Simulation summary

formula	system	functional	result
L12 ZrRh3	-	vdW-DF3-opt2	lowest ω_opt(Γ) (< 0 if imaginary) 152.1 cm-1
L21 TaFe2Al	pressurized to 8 GPa	r²SCAN	lowest ω_opt(Γ) (< 0 if imaginary) 236.0 cm-1; average κ_L at room temperature 41.38 W m⁻¹ K⁻¹; directionally averaged lattice thermal conductivity at room temperature without isotope scattering 41.94 W m⁻¹ K⁻¹